RPBE on r²SCAN+rVV10 geometries run on w-Al0.67Sc0.33N(0001) capacitor (Mo(110) electrodes, shorted, V = 0), 8 cation planes thick, ordered alloy with zigzag chains of the rarer cation, bcc Mo strained to fit the film, single domain, with Y in place of all the outermost cations at its top interface (remark: not checked against measurements; an interface reacted; an energy is sensitive to spin) finished: ΔE (Pup state minus P_down state) = 0.19 J m-2
PBEsol on r²SCAN+rVV10 geometries run on zero-bias junction of FE Hf0.5Zr0.5O2(001) (Pca2_1) with O-terminated RuO2(100) on both sides, 8 cation planes thick, ordered alloy, rutile RuO2 strained to fit the film, abrupt single-domain model, polarization counted from cubic fluorite, with 1/2 O added for each outermost cation at its top interface (remark: not checked against measurements) finished: ΔE (Pup state minus P_down state) = -0.71 J m-2